Computed values

At the B3LYP-D4/C-PCM level, the third intermediate in the aqueous cleavage of the Ta-O bond of TaO(OH)2-OTaO(OH)2 (a cluster model of Ta2O5) by HF2⁻ with NH4⁺ (3 further explicit waters, etchant at 1 mol/L, its parts already together, a path on which the metal first binds the new group; at this point: with the bond whole and a new group other than water on the metal) shows a length of the Ta–O bond to the leaving group of 2.100 angstrom.